Computed values

DFT-r2SCAN predicts that the 23 non-hydroxyl O atoms (those within 4 Å of the defect) at an O vacancy holding two H (charge +2; as one H on metal and a hydroxyl; the missing O was bonded to 3 Ga; nearest metals Ga at 1.8 Å, Ga at 1.9 Å, Ga at 2.2 Å, Ga at 2.8 Å and Ga at 2.9 Å) in glassy Ga<sub>2</sub>O<sub>3</sub> (remark: not checked against measurements; a learned potential made the glass; without the cell's charged background, about 0.2 eV higher per unit of positive charge) has a mean initial-state O 1s binding-energy shift (relative to the same atoms without the defect) of 0.26 eV.
DFT-r2SCAN gives the 11 non-hydroxyl O atoms (those within 4 Å of the defect) at interstitial H (charge -1; as a hydroxyl; nearest metals In at 2.6 Å, In at 2.7 Å, In at 2.7 Å, Zn at 2.8 Å and Ga at 2.9 Å) in amorphous 5:1:6 indium-gallium-zinc oxide (remark: not checked against measurements; a learned potential made the glass; metals trap two of the electrons, and in HSE06 such forms are almost never as stable as charge +1; includes a lasting rearrangement of the glass; without the cell's charged background, about 0.2 eV higher per unit of positive charge) a mean initial-state O 1s binding-energy shift (relative to the same atoms without the defect) of 0.08 eV.
DFT-r2SCAN predicts that the 13 non-hydroxyl O atoms (those within 4 Å of the defect) at interstitial H (charge +1; as a hydroxyl; nearest metals Zn at 2.4 Å, In at 2.5 Å, Ga at 2.5 Å, Ga at 2.5 Å and Zn at 2.6 Å) in amorphous 2:1:2 indium-gallium-zinc oxide (remark: not checked against measurements; a learned potential made the glass; without the cell's charged background, about 0.2 eV higher per unit of positive charge) has a mean initial-state O 1s binding-energy shift (relative to the same atoms without the defect) of 0.05 eV.
PBEsol on HSE06 geometries predicts that the model's 9 O atoms bonded to two Hf and one Si in the amorphous HfO2 in a stack of (001) silicon with HfO<sub>2</sub> over a nitrogen-containing SiO<sub>2</sub> interlayer (remark: atoms' shifts narrowly missed their lab check; one small model of the interface; includes this model's interface dipole) has a mean initial-state O 1s binding-energy shift (relative to the mean line inside the amorphous SiO2 on the channel's upper face) of 0.39 eV, a lowest initial-state O 1s binding-energy shift (relative to the mean line inside the amorphous SiO2 on the channel's upper face) of 0.05 eV and a highest initial-state O 1s binding-energy shift (relative to the mean line inside the amorphous SiO2 on the channel's upper face) of 1.12 eV.
DFT-r2SCAN gives the 12 O atoms (those within 4 Å of the defect) at an O vacancy (charge +2; the missing O was bonded to 2 In and 1 Ga; nearest metals In at 2.1 Å, Ga at 2.5 Å, In at 2.6 Å, In at 3.2 Å and In at 3.3 Å) in amorphous In-Ga oxide (In:Ga = 1:1) (remark: not checked against measurements; a learned potential made the glass; includes a lasting rearrangement of the glass; without the cell's charged background, about 0.2 eV higher per unit of positive charge) a mean initial-state O 1s binding-energy shift (relative to the same atoms without the defect) of 0.20 eV.
DFT-r2SCAN gives the 15 O atoms (those within 4 Å of the defect) at an O vacancy holding one H (charge +1; as H on metal; the missing O was bonded to 2 Ga and 1 Zn; nearest metals Ga at 1.9 Å, Ga at 2.0 Å, Ga at 3.2 Å, Ga at 3.3 Å and Zn at 3.5 Å) in amorphous Ga-Zn oxide (Ga:Zn = 5:1) (remark: not checked against measurements; a learned potential made the glass; without the cell's charged background, about 0.2 eV higher per unit of positive charge) a mean initial-state O 1s binding-energy shift (relative to the same atoms without the defect) of -0.01 eV.
DFT-r2SCAN gives the 9 non-hydroxyl O atoms (those within 4 Å of the defect) at interstitial H (charge -1; as a hydroxyl; nearest metals In at 2.5 Å, Zn at 2.7 Å, In at 2.7 Å, In at 2.8 Å and In at 3.1 Å) in amorphous In-Ga-Zn oxide (In:Ga:Zn = 3:1:1) (remark: not checked against measurements; a learned potential made the glass; it may ionize in a larger cell; metals trap two of the electrons, and in HSE06 such forms are almost never as stable as charge +1; includes a lasting rearrangement of the glass; without the cell's charged background, about 0.2 eV higher per unit of positive charge) a mean initial-state O 1s binding-energy shift (relative to the same atoms without the defect) of -0.07 eV.
PBEsol on r²SCAN geometries gives the model's 17 O atoms bonded to four Al in the amorphous Al2O3 in a stack of W(110)/a-Al<sub>2</sub>O<sub>3</sub>/W(110) (remark: atoms' shifts narrowly missed their lab check; one small model of the interface; the stack has a lower, rebuilt form; the shift's zero is unsure by a few tenths of an eV) a mean initial-state O 1s binding-energy shift (relative to the mean line 3 to 5.5 Å from the metal in the amorphous Al2O3) of 0.27 eV, a lowest initial-state O 1s binding-energy shift (relative to the mean line 3 to 5.5 Å from the metal in the amorphous Al2O3) of -0.50 eV and a highest initial-state O 1s binding-energy shift (relative to the mean line 3 to 5.5 Å from the metal in the amorphous Al2O3) of 0.86 eV.